First-principles data

cubic AgGaCr₄S₈ in F4̄3m was studied in r2SCAN, with faces that a learned potential relaxed and DFT didn't, where its formation energy of a 5 nm particle, from slabs that a learned potential relaxed and DFT didn't equals -0.830 eV per atom.
Within r2SCAN+rVV10, monoclinic CaZrV₂O₈ in C2/c is found to have a mean surface energy of the equilibrium shape of 0.89 J/m², a share of the equilibrium shape on its main form of face of 24 %, a flatness of the equilibrium shape of 1, an elongation of the equilibrium shape of 1.49, a sphericity of the equilibrium shape of 0.897 and a formation energy of a 5 nm particle of -3.024 eV per atom.
Within r²SCAN, the (110) surface plane of cubic La₃Bi₅O₁₂ in I4̄3m is found to have a surface energy of 0.71 J/m².
The (111) surface plane of orthorhombic Ca₅Sn₂ in Cccm was studied in r²SCAN (remark: perhaps lowered by a distortion), where its surface energy equals 0.65 J/m².
Within r²SCAN, the (01-12) surface of LiCa7Zr8(BO3)16 in P1 is found to have a surface energy of 0.75 J/m².
cubic Pt₃Bi₂S₂ in I2₁3 was studied in r2SCANh, where its magnetic moment equals 0.00 μB per atom.
Within r2SCAN+rVV10, Bi3Te in Pmm2 is found to have a volume of 33.7 Å³ per atom.
tetragonal Sr₂Zn₅Ga₃ in P4̄m2 was studied in r²SCAN, where its shear modulus equals 29 GPa and its Young's modulus equals 74 GPa.